[hybrid DFT (HSE06)] Magnéli phase Ti4O7: Young's modulus in HSE06 = 215 GPa, shear modulus in HSE06 = 82 GPa, bulk modulus = 189.1 GPa